Calculated properties

With DFT (PBE), we obtain for a (110) slab of iron platinum (slab thickness ca. 11 Å, Miller indices {100} referred to the underlying cubic lattice) a density of states within about 0.2 eV of the Fermi energy of 0.853 states/eV per atom and a largest local spin magnetic moment μ_spin of 3.298 μB.

Calculations on a (100) slab of TiAsTe (Immm) (5.3 Å slab) with DFT (PBEsol) (remark: doubtful) yield a density of states within about 0.2 eV of the Fermi energy of 0.575 states/eV per atom.

Calculations on a (112̄0) slab of FeCoPt (P3m1) (6.6 Å slab) with DFT (PBEsol) yield a density of states within about 0.2 eV of the Fermi energy of 1.097 states/eV per atom, a spin polarisation near the Fermi level of -56.16 % and a largest local spin magnetic moment μ_spin of 2.981 μB.

With DFT (PBEsol), we obtain for a (001) slab of gamma-TiCu (17.5 Å slab) a density of states within about 0.2 eV of the Fermi energy of 0.937 states/eV per atom.

Calculations on a (100) film of HgIn2 (about 9 Å thick) with DFT-LDA (remark: doubtful) yield a density of states within about 0.2 eV of the Fermi energy of 0.434 states/eV per atom.

Calculations on the (100) surface of ZrNiGe2 (Pmn21) (3.9 Å film) with DFT (PBEsol) yield a density of states within about 0.2 eV of the Fermi energy of 0.638 states/eV per atom.

With DFT (PBE), we obtain for the (101) surface of tetragonal Fe2B (I4/mcm) (4.8 Å film) a density of states within about 0.2 eV of the Fermi energy of 0.792 states/eV per atom, a spin polarisation near the Fermi level of -30.88 % and a largest local spin magnetic moment μ_spin of 2.689 μB.

With r2SCAN meta-GGA, we obtain for HfTiSi (Cmcm) a density of states within about 0.2 eV of the Fermi energy of 1.153 states/eV per atom.